Calculated properties

crystal; symmetry; system; theory; Bader charge of the Nb atom (defect charge +2) [e]; Bader charge of the Nb atom (defect charge +1) [e]; Bader charge of the Nb atom (defect charge 0) [e]
GaAl3P4; No. 215; Nb-for-Ga substitution (Nb_Ga), chemically ordered alloy; DFT (r2SCAN); 1.63; 1.51; 1.34